vdW-DF gives LaAg4Zn8 (space group C2/m) a DOS within ~0.4 eV of EF of 0.459 states/eV per atom.

DFT (LDA) predicts that ZrTaNb (space group Cm) has a DOS within ~0.4 eV of EF of 1.372 states/eV per atom.

hybrid DFT (HSE06) gives rhombohedral BaMg2Au (space group R3m) a DOS within ~0.4 eV of EF of 0.605 states/eV per atom.

r²SCAN-L gives monoclinic MgScNb2N4 (space group P2/m) a DOS within ~0.4 eV of EF of 0.362 states/eV per atom.

hybrid DFT (HSE06) gives tetragonal V2WSi2 (space group P4/mbm) a DOS within ~0.4 eV of EF of 0.488 states/eV per atom.

TM gives Pd3Se2 (space group Cmcm) a DOS within ~0.4 eV of EF of 0.622 states/eV per atom.

r²SCAN+SOC predicts that Ca2Cu3Ga2 (space group C2/m) has a DOS within ~0.4 eV of EF of 0.426 states/eV per atom.

hybrid DFT (HSE06) predicts that neutral antisite scandium on the gallium sublattice (4-fold site) in tetragonal Sr2ScAu4Ga3 (space group P-4m2) (supercell size: 30 atoms) has a DOS within ~0.4 eV of EF of 0.480 states/eV per atom.